DFT results

amorphous In-Ga-Zn oxide (In:Ga:Zn = 2:2:1), O atom (bonded to 2 In, 1 Ga and 1 Zn; 2.66 Å from the defect) at interstitial H (charge -1; as a hydroxyl; nearest metals Ga at 2.4 Å, Zn at 2.6 Å, Zn at 2.6 Å, In at 2.8 Å and Ga at 2.9 Å) by DFT-r2SCAN (remark: such values missed their lab check; a learned potential made the glass; it may ionize in a larger cell; metals trap two of the electrons, and in HSE06 such forms are almost never as stable as charge +1) → ¹⁷O quadrupolar coupling constant C_Q 1.79 MHz, EFG asymmetry parameter η 0.51
aqueous Si-N acid hydrolysis of Si(OH)3-NH2 (SiN cluster model) with H3O⁺, 3 further explicit waters, etchant at 1 mol/L, associative path by ωB97M-V/C-PCM//B3LYP-D4 (remark: this method missed its lab check; in ωB97M-V/SMD it lies below a neighboring minimum, so is no barrier from that side) → Gibbs energy ΔG of transition state 2 (transfer of hydrogen) relative to the infinitely separated reactants at 25 °C -5.6 kJ mol⁻¹
free-standing (001) slab of polar orthorhombic (Pca21) Hf0.5Zr0.5O2 with 6 cation layers, polar axis c, Hf and Zr in alternate planes, 1×2 cell, with 2 × (OH⁻ added on the positive face and H⁺ added on the negative face), doped with 1 Si for Hf per 53 Å² cell, dopants in the outermost cation layer at the polarization's negative face by PBEsol on r²SCAN+rVV10 geometries (remark: not checked against measurements; includes a lasting rearrangement of the host; sensitive to the arrangement of H) → ΔE_vac(doped) − ΔE_vac(undoped) with ΔE_vac taken as positive minus negative polar face -1.30 eV
2D NbOI2 (monolayer, NbOI2 prototype), at +2% strain along the metal-oxygen chain axis with the other axis held, in a form with the cell's two metals shifted opposite ways, on the polar form's lattice by DFT-r2SCAN (remark: not checked against measurements) → energy relative to the polar phase 12.62 meV per 8-atom cell
gaseous Pb(OiPr)2 by PBE0-D3(BJ) → dipole moment 2.70 D, energy of the highest-lying occupied molecular orbital -7.11 eV, theoretical HOMO-LUMO energy gap 5.07 eV, ZPVE 510.5 kJ mol⁻¹, standard molar entropy S°_m(298 K) 487 J/(mol K), harmonic frequency of the mode with the highest IR intensity 1153 cm-1
zinc oxide in P6_3mc, In replacing Zn at a mixed edge–screw threading dislocation with an a+c Burgers vector, Burgers vector 1/3⟨11-23⟩, line along [0001], glide plane (1-100), lowest core structure found, one defect per 10.4 Å of line by DFT-r2SCAN (remark: this method missed its lab check in Si; may not be converged with the cell's size) → segregation energy to the dislocation with E_F at VBM + 0.11 eV, sign chosen so that positive means attraction 0.73 eV, segregation energy to the dislocation with E_F at VBM + 1.19 eV, sign chosen so that positive means attraction 0.73 eV
Ru(PF2)2(PF3)* dissociation into Ru(PF2)2* and PF3* on Ru(0001) by harmonic transition-state theory on rev-vdW-DF2 (remark: this method missed its lab check on barriers) → log10 of the reverse rate constant in s⁻¹ at 300 °C, per site at unit coverages 9.5
fluorinated α-Al2O3(0001) with 15.3×10¹⁴ F/cm², reaction Al* + 3 F* + CH3COOH(g) → Al vacancy + AlF2(CH3COO)(g) + HF(g) at a top Al atom (originally bonded to 3 O and 3 F), 1.37 nm² cell by HSE06-D3(BJ)//r²SCAN+rVV10 (remark: r2SCAN+rVV10 missed its lab check on which materials etch) → total reaction energy per atom removed 4.11 eV
a shorted capacitor of wurtzite Zn0.67Mg0.33O (0001) between Ir(111) electrodes, 8 cation planes thick, ordered alloy with zigzag chains of the rarer cation, fcc Ir strained to fit the film, abrupt single-domain model, at the interface that the polarization points toward by r²SCAN+rVV10 (remark: not checked against measurements) → number of contacts per unit area between film Mg and electrode Ir atoms 3.7 per nm², shortest Mg(film)–Ir(electrode) distance 2.70 Å, average Mg–Ir contact length (Mg in the film, Ir in the electrode) 2.70 Å, number of contacts per unit area between film Zn and electrode Ir atoms 22.0 per nm², shortest Zn(film)–Ir(electrode) distance 2.79 Å, average Zn–Ir contact length (Zn in the film, Ir in the electrode) 2.82 Å
dissociation of adsorbed CO2 into adsorbed CO and O on Ni(111) by r²SCAN+rVV10//rev-vdW-DF2 (remark: not checked against measurements) → ΔE_rxn (species adsorbed separately) -1.22 eV
Si(001)-(2×1) with SB steps lacking rebonded edge atoms and H passivation away from the reaction site, reaction SiHCl3(g) → SiCl3* + H* (dissociative adsorption) at two neighbouring atoms of a step's edge (bare Si and bare Si), 4.73 nm² cell by RPBE//r²SCAN+rVV10 (remark: not checked against measurements) → adsorption energy prior to reaction, negative for binding 0.28 eV, reaction energy relative to the separated reactants -1.15 eV
amorphous Si3N4 with 4.3×10¹⁴ cm⁻² NH2 and 4.3×10¹⁴ cm⁻² NH, (cyclopentadienyl)tris(dimethylamido)hafnium adsorbed on a full inhibitor layer of acetic acid (bound by AcOH + NH2* → C2H3O2* + NH3; 4.3 per nm²), less one molecule per cell,, 1.16 nm² cell by transition-state theory on optB88-vdW//r²SCAN+rVV10 (remark: not checked against measurements; one patch of a glass that a learned potential made; the slab has a lower form; with estimated vibrations) → Arrhenius parameter E_a of molecular desorption at 250 °C 1.04 eV, log10 of the molecular desorption rate constant in s⁻¹ at 150 °C 6.7, log10 of the molecular desorption rate constant in s⁻¹ at 250 °C 9.1, log10 of the molecular desorption rate constant in s⁻¹ at 350 °C 10.7
amorphous InGaZnO4 (cooled at 270 K/ps), O atom (bonded to 1 In and 2 Ga; to 1 In, 2 Ga and 1 Zn without the defect; 3.32 Å from the defect) at an O vacancy holding one H (charge -1; as H on metal; the missing O was bonded to 1 In, 1 Ga and 2 Zn; nearest metals Ga at 1.9 Å, In at 2.2 Å, Zn at 2.2 Å, Zn at 2.7 Å and Zn at 3.6 Å) by HSE06 on r²SCAN geometries (remark: such values missed their lab check; a learned potential made the glass; it may ionize in a larger cell; metals trap two of the electrons, and in HSE06 such forms are almost never as stable as charge +1) → ¹⁷O quadrupolar coupling constant C_Q 3.78 MHz
gaseous NbBr4⁻, triplet, anion of: niobium tetrabromide by PBE0-D3(BJ)//ωB97X-D3(BJ) (remark: the singlet is spin-contaminated, so the true gap is probably about twice this) → electronic energy of the singlet state with respect to the triplet state 0.37 eV
hydroxyl-terminated m-HfO2(-111) with 2.3 terminal and 2.3 bridging OH groups per nm², etch step HBr(g) → Br (on 1 Hf) + H (on 1 O) (HBr splitting its H-Br bond, starting over Hf and O), 1.31 nm² cell by r²SCAN+rVV10 (remark: not checked against measurements; no saddle was found; the barrier from the intact adsorbed state is unknown) → E_TS − E_IS 0.00 eV
4H-silicon carbide, substitutional P on the C site paired with an O interstitial defect, 4H polytype, charge -1, on the C site with 4 Si at 1.89 Å by DFT-r2SCAN → ⟨q_Bader⟩ over 3 C atoms at 3.7 Å from the defect centre -2.67 e, Bader partial charge q on one silicon atom lying 4.3 Å from the defect center 2.71 e, Bader partial charge q on one carbon atom lying 4.7 Å from the defect center -2.72 e, Bader partial charge q on one silicon atom lying 5.3 Å from the defect center 2.76 e